Computed values

Calculations on Sn solutes at the coherent Σ3 (112) twin, tilt axis [1-10], in bcc W (1.36 solute atoms/nm²) with GGA-PBEsol (remark: the same calculation in r2SCAN missed its lab check) yield a segregation energy at the most favorable segregation site, referenced to the lowest-energy bulk W site (negative means segregation is favorable) of -0.41 eV.